Formula & System & Theory & Remark & Carbon 1s ionisation energy referred to the adsorbate-free surface's vacuum level after calibration against a single measured line [eV] \\
\hline
α-cristobalite SiO$_{2}$(101) with 4.9 Q³ silanols/nm² & C atom (in C9H17HfN2O3; bonded to H, 2 C and Hf; one of 5 alike) of the adsorbed product of the step O-Hf(C5H5)(NMe2)2* + O3 → O-Hf(C5H5)(NMe2)(NMeCH2-OOOH)* (earlier: HfCp(NMe2)3 binds at O-H and loses NMe2 as HNMe2), coverage = 0.61/nm2 & PBEsol ΔSCF on r²SCAN+rVV10 geometries & its lab check passed, but had no case like this; the product may have lower forms & 290.28 \\